According to DFT-PBEsol, TeSe$_{3}$O$_{8}$ (C2) has an electron effective mass of 0.90 m_e. At the DFT (LDA) level, C6H9TlF3NO (P21/c) (remark: doubtful) shows an electron effective mass of 5.49 m_e.